formula & system & functional & result \\
\hline
TS of the ligand exchange TaHBr$_{4}$(g) + SiH$_{4}$(g) → TaH$_{2}$Br$_{3}$(g) + SiH$_{3}$Br(g) & singlet reaction channel & ωB97X-D3(BJ) & Si-Br distance (forming bond) 2.47 Å; Si-Br Mayer bond order (forming bond) 0.67 \\
SiBr$_{4}$ + HN(CH$_{3}$)$_{2}$ → SiBr$_{3}$N(CH$_{3}$)$_{2}$ + HBr protolysis transition state in the gas phase & singlet reaction channel & ωB97X-D3(BJ) & Si-Br distance (breaking bond) 3.12 Å; Si-Br Mayer bond order (breaking bond) 0.29; H-N distance (breaking bond) 1.08 Å; H-N Mayer bond order (breaking bond) 0.73; Si-N distance (forming bond) 1.84 Å; Si-N Mayer bond order (forming bond) 0.91 \\